DFT results

Task: estimate the DFT (r2SCAN) result for the recoil ejection of H2O from the surface of m-HfO2(-111) bearing 2.3 nm⁻² terminal and 2.3 nm⁻² bridging OH, then dosed with 6.1 nm⁻² HF (0 K, 1.31 nm² cell, kick of H2O as one unit along the outward surface normal, not covalently bound, O outermost) (remark: not checked against measurements).
Answer: energy cost of removing a neutral H2O group with both fragment and surface held rigid 0.91 eV